* diamond-cubic Ge (Fd-3m), vacancy of Ge next to interstitial F, at the measured lattice, charge 0, spin 1/2, about Cs symmetry, nucleus: Ge with 4 Ge at 2.43 to 2.45 Å, 2.43 Å from the atom with the most spin: PBEsol on HSE06 geometries (remark: sensitive to the k-mesh; the isotropic part lacks core polarization) isotropic hyperfine coupling A_iso of the ⁷³Ge nucleus -10.2 MHz, anisotropic ⁷³Ge hyperfine coupling constant b (A∥ = a + 2b) -2.07 MHz